First-principles data

The reaction [C6H6N]* + GaCl3 → Cl* + [C6H6N]GaCl2 at a full inhibitor layer of aniline (bound by aniline + OH* → C6H6N* + H2O; 4.2 per nm²), less one molecule per cell, on amorphous HfO2 with 6.7 OH per nm² (1.19 nm² cell) was studied in HSE06-D3(BJ)//r2SCAN+rVV10 (remark: not checked against measurements; one patch of a glass that a learned potential made), where its reaction energy (from the separated reactants to the separated products) equals 0.06 eV. The reaction [C7H5O2]* + MoO2Cl2 → Cl* + [C7H5O2]MoO2Cl at a full inhibitor layer of benzoic acid (bound by PhCOOH + OH* → C7H5O2* + H2O; 3.4 per nm²), less one molecule per cell, on amorphous SiO₂ with 4.1 OH per 100 Å² of surface (1.45 nm² cell) was studied in optB88-vdW//r2SCAN+rVV10 (remark: not checked against measurements; one patch of a glass that a learned potential made; the slab has a lower form), where its reaction energy (from the separated reactants to the separated products) equals 0.89 eV.